Simulation summary

According to PBEsol, a 2D sheet of molybdenum(IV) selenide (MoSe2) (two monolayers in the same orientation, selenium above molybdenum) (remark: doubtful) has an electron affinity (EA) of 4.02 eV.
At the rev-vdW-DF2 level, a 2D sheet of gallium(II) selenide (GaSe) (two monolayers in the same orientation, selenium above gallium) shows an electron affinity (EA) of 4.34 eV.
At the HSE06 level, a 2D sheet of PtSSe (remark: doubtful) shows an electron affinity (EA) of 4.65 eV.
At the HSE06@PBE level, a sheet of BiSbSTe2 (two layers, turned 180°, Te over Te) (remark: doubtful) shows an electron affinity (EA) of 4.08 eV.